Q: What does r²SCAN+rVV10 give for the band of the bend of NH bonded to two Si (the lower in wavenumber of 2 such; one mode per cell) at the reacting site before the step N-H* + N-Hf(NH2)3* → (N)2Hf(NH2)2* + NH3 (earlier: HfCl4 binds at N-H and loses Cl as HCl, then NH3 replaces the grafted group's Cl with NH2, releasing HCl (three times)) on β-Si3N4(0001) with 6.0 NH2 and 6.0 NH per nm² (1.5 nm² cell) (remark: such values missed their lab check in r2SCAN+rVV10)?
A: The harmonic wavenumber is 1187 cm-1 and the harmonic wavenumber with D in place of H is 1015 cm-1.

Task: estimate the r²SCAN+rVV10 result for the reaction Hf-O + CH3OH → Hf-OCH3 + H-O of one molecule with one Hf-O bond in HfSiO4 glass (at one 2.19 Å bond picked as typical, with the attacked Hf bonded to 7 O, and the leaving O to 1 Si and 2 Hf at angles of 87° and 136° to the bond, in the product) (remark: a learned potential made the glass; other bonds change too; the attacked bond doesn't fully break).
Answer: Bader charge of the attacked Hf 2.60 e, Bader charge of the leaving O -1.49 e, Bader charge of the molecule's O -1.22 e and Bader charge of the transferred H 0.64 e

Task: estimate the DFT-HSE06 result for the Zr_Ga–Fe_Ga pair in β-Ga2O3 (C2/m) (charge +1, spin 5/2, on the Ga site with 6 O at a mean 2.00 Å and the Ga site with 6 O at a mean 2.00 Å, about C1 symmetry, nucleus: O with 2 Ga at 1.84 Å and 1 Fe at 1.96 Å, 1.96 Å from the atom with the most spin).
Answer: net p spin on the atom (in its PAW sphere) 0.085 electrons

Task: estimate the HSE06-D3(BJ)//r²SCAN+rVV10 result for the reaction O-SiHCl(OH)* + H2O → O-SiH(OH)2* + HCl (co-reactant's ligand exchange; following O-H* + SiHCl3 → O-SiHCl2* + HCl and then O-SiHCl2* + H2O → O-SiHCl(OH)* + HCl; the grafted Si is bonded to one O of the surface) on SiO2(101) (α-cristobalite, 4.9 single silanols/nm²) (1.63 nm² cell) (remark: r2SCAN+rVV10 missed its lab check on barriers; a higher saddle may lie on the way).
Answer: activation barrier (from the adsorbed state) 1.04 eV, transition-state energy (relative to the separated reactants) 0.28 eV and reverse barrier (from the adsorbed products) 0.70 eV

Task: estimate the LAK on r²SCAN geometries result for an O atom (neighbours Ga at 1.84 Å (which has 4 O), Zn at 1.93 Å (4 O), In at 2.21 Å (6 O); 3.0 Å from the defect) at an O vacancy (charge +2; the missing O was bonded to 1 Ga and 3 Zn; nearest metals Zn at 2.0 Å, Zn at 2.0 Å, Ga at 2.2 Å, Zn at 2.8 Å and Ga at 3.0 Å) in amorphous InGaZnO_x (In/Ga/Zn molar ratio 1/3/6) (remark: such values missed their lab check; a learned potential made the glass; includes a lasting rearrangement of the glass; the sign means little, as η is near 1).
Answer: quadrupole coupling C_Q of ¹⁷O -3.46 MHz and field-gradient asymmetry η 0.96

Q: What does ωB97M-V/C-PCM//B3LYP-D4 give for In–As bond cleavage in In(OH)2(H2O)-AsH2 (a cluster model of InAs) by OH⁻ in aqueous solution (3 further explicit waters, etchant at 1 mol/L, hydrolysis) (remark: this method missed its lab check; includes the metal's uptake of water; the metal may hold too few waters)?
A: The Gibbs energy of the first transition state relative to the separated reactants (In-As breaks, 25 °C) is 37.1 kJ/mol.

Q: What does PBEsol on HSE06 geometries give for the Zr_Hf–Ti_Hf pair in polar orthorhombic HfO2 (Pca2_1) (charge -1, spin 1/2, about C1 symmetry, nucleus: O with 2 Hf at 2.02 to 2.10 Å and 1 Ti at 2.10 Å, 2.1 Å from the atom with the most spin) (remark: the electron may be partly the host's own)?
A: The isotropic ¹⁷O hyperfine coupling a is 3.32 MHz, the axial ¹⁷O hyperfine coupling b (A∥ = a + 2b) is -1.46 MHz, the quadrupole coupling eQVzz/h of ¹⁷O is 1.34 MHz and the net spin on the atom (in its Voronoi cell) is 0.010 electrons.

Task: estimate the DFT-HSE06 result for the Si_Y–Si_Y pair in C-type Y2O3 (in its lowest form at each charge) (remark: not checked against measurements).
Answer: lowest principal value of the elastic dipole (positive if it expands the crystal) (charge +2, Fermi level at the valence band top) -30.8 eV, middle principal value of the elastic dipole (positive if it expands the crystal) (charge +2, Fermi level at the valence band top) -24.6 eV and highest principal value of the elastic dipole (positive if it expands the crystal) (charge +2, Fermi level at the valence band top) -14.7 eV

Q: What does DFT-HSE06 give for W on Hf's site next to interstitial O in HfZrO4 (Pc) (polar orthorhombic phase, Hf and Zr in alternate (001) planes, charge -1, spin 1/2, about C1 symmetry, nucleus: O with 1 W at 2.10 Å, 2 Zr at 2.22 to 2.38 Å and 1 Hf at 2.31 Å, 2.1 Å from the atom with the most spin)?
A: The principal ¹⁷O hyperfine value (smallest in size) is 5.53 MHz, the principal ¹⁷O hyperfine value (middle in size) is 6.21 MHz, the principal ¹⁷O hyperfine value (largest in size) is -9.98 MHz and the core-polarization part of the isotropic ¹⁷O hyperfine coupling is 2.37 MHz.

Q: What does B3LYP-D4/C-PCM give for the third transition state in the aqueous cleavage of the Hf-O bond of HfF3-OSi(OH)3 (a cluster model of a silicate of Hf) by HCl (3 further explicit waters, etchant at 1 mol/L, its parts already together, a path on which the metal first binds the new group; at this point: Hf-O breaks)?
A: The Hf-O distance (bond to the leaving group) is 2.892 Å and the magnitude of the imaginary frequency is 90 cm-1.

Q: What does PW6B95-D3(BJ)//ωB97X-D3(BJ) give for the gas-phase protolysis Pt(MeCp)(CH3)3 + (CH3)2NNH2 → Pt(CH3N(CH3)NH)(MeCp)(CH3)2 + CH4 (remark: the same calculation in ωB97M-V missed its lab check on transition metals' reaction enthalpies)?
A: The reaction enthalpy at 298 K is 1.8 kJ/mol.

Q: What does r²SCAN+rVV10//rev-vdW-DF2 give for the reaction CH3CH(CH3)OH* → CH3CH(CH3)O* + H* on Ir(111) precovered with 1.9 (Cp) per nm² (1.61 nm² cell) (remark: the same calculation in rev-vdW-DF2 missed its lab check on clean surfaces' barriers; the layer has a lower arrangement that the search missed; any barrier to entering the layer is left out)?
A: The energy of the transition state relative to the gas-phase reactant is -0.24 eV.